First-principles data

## WMo3 (space group Fm-3m, #225), (110) slab, 8.9 Å thick film
EAM (force field) results
surface energy: 2.29 J m⁻²

## TaNbPd (space group P4/nmm, #129), neutral missing Ta atom, supercell of 24 atoms
HSE results
near-Fermi-level density of states (DOS, window half-width ≈ 0.4 eV): 0.597 states/eV per atom